Calculated properties

[r2SCAN meta-GGA] α-quartz GeO2 in P3121, Al on Ge's site next to Si on Ge's site, charge -1 (remark: such values missed their lab check): Ge 2p EB(defective) − EB(pristine) in the initial-state picture for an atom 4.1 Å from the defect centre = -0.46 eV, Ge 2p EB(defective) − EB(pristine) in the initial-state picture for an atom 4.5 Å from the defect centre = -0.92 eV